Simulation summary

W in Im-3m, Sc substituting for W at a ⟨100⟩ edge dislocation, ⟨100⟩(011) slip system, dislocation line along ⟨011⟩, one defect every 8.9 Å along the dislocation by GGA-PBEsol => shortest interatomic distance to Sc at the core 2.57 Å, Loewdin partial charge of the scandium atom at the dislocation core 0.34 e, distance from the dislocation core center to the most stable site 1.3 Å, excess Voronoi cell volume at its preferred segregation site in the solute-free core 24.5 %
Pd in Fm-3m, substitutional Sc on the Pd site at the 1/2⟨110⟩ edge dislocation, 1/2⟨110⟩(111) slip system, dislocation line along ⟨112⟩, one defect every 9.5 Å along the dislocation by GGA-PBEsol => shortest interatomic distance to Sc at the core 2.65 Å, Loewdin partial charge of the scandium atom at the dislocation core 0.44 e, distance from the dislocation core center to the most stable site 1.4 Å, excess Voronoi cell volume at its preferred segregation site in the solute-free core 5.4 %
Ti in P63/mmc, Sc on Ti's site at the top of the slip by 1/3[-12-10] on (10-10) by r²SCAN (remark: this method probably overstates the magnetism) => nearest-neighbor distance of Sc on the site nearest the fault plane 2.757 Å, d<sub>NN</sub>(Sc) far from the fault 2.925 Å